Simulation summary

triclinic NbAsO4 (space group P-1) | r2SCAN+rVV10 | E_exf: 15.0 meV/Å^2 | exfoliation energy per atom: 32 meV/atom | single-layer ionisation potential: 6.72 eV | electron affinity of an isolated layer: 3.42 eV
trigonal MoTeSe (space group P-3m1) | r2SCAN+rVV10 | E_exf: 23.2 meV/Å^2 | exfoliation energy per atom: 78 meV/atom | vacuum level difference between the two sides of the monolayer: 0.79 eV | layer thickness between outermost atomic planes: 3.45 Å | strain ε of the layer when freed from the bulk: 0.0 %
trigonal Ba2PoI2 (space group P-3m1) | r2SCAN+rVV10 | E_exf: 10.0 meV/Å^2 | exfoliation energy per atom: 46 meV/atom | single-layer ionisation potential: 6.23 eV
rhombohedral boron sulfide (space group R-3c) | r2SCAN+rVV10 | E_exf: 16.7 meV/Å^2 | exfoliation energy per atom: 86 meV/atom | single-layer ionisation potential: 6.60 eV | electron affinity of an isolated layer: 4.44 eV | layer thickness between outermost atomic planes: 0 Å
orthorhombic antimony(III) oxyfluoride (space group Pnma) | r2SCAN+rVV10 | E_exf: 24.4 meV/Å^2 | exfoliation energy per atom: 58 meV/atom | single-layer ionisation potential: 6.91 eV
orthorhombic Au2SnS3 (space group Cmc21) | r2SCAN+rVV10 | E_exf: 20.0 meV/Å^2 | exfoliation energy per atom: 87 meV/atom | single-layer ionisation potential: 5.88 eV
monoclinic SnTe2S6 (space group C2/m) | r2SCAN+rVV10 | E_exf: 16.9 meV/Å^2 | exfoliation energy per atom: 70 meV/atom | single-layer ionisation potential: 6.09 eV
SrTcBr6 (space group C2/m) | r2SCAN+rVV10 | E_exf: 14.0 meV/Å^2 | exfoliation energy per atom: 80 meV/atom | single-layer ionisation potential: 7.07 eV | electron affinity of an isolated layer: 5.22 eV